Compound & Symmetry & System & Method & Remark & Thin-film resistivity at 295 K and 5 nm thickness [uOhm cm] & Thin-film resistivity at 295 K and 10 nm thickness [uOhm cm] & Thin-film resistivity at 295 K and 20 nm thickness [uOhm cm] \\
\hline
TiNi2Cu & Pmmn & (001) top surface, current in that plane and perpendicular to [100], single crystal with fully diffuse surfaces, with the a axis shorter than b & r2SCAN + a Boltzmann size-effect model & not checked against measurements; its bulk resistivity comes from a calculation that missed its lab check & 19.3 & 15.9 & 14.1 \\
Li2PtIn & F-43m & (110) top surface, current in that plane and perpendicular to [1-10], single crystal with fully diffuse surfaces & r2SCAN + a Boltzmann size-effect model & not checked against measurements; its bulk resistivity comes from a calculation that missed its lab check & 18.1 & 13.7 & 11.2 \\
Nb3Be2 & P4/mbm & (001) top surface, current along [100], single crystal with fully diffuse surfaces & r2SCAN + a Boltzmann size-effect model & not checked against measurements; its bulk resistivity comes from a calculation that missed its lab check & 58.9 & 53.2 & 50.5 \\
Ca1 Cu2 Ge2 & #139 & (001) top surface, current in that plane and perpendicular to [100], single crystal with fully diffuse surfaces & r2SCAN + a Boltzmann size-effect model & not checked against measurements; its bulk resistivity comes from a calculation that missed its lab check & 24.3 & 18.7 & 15.3 \\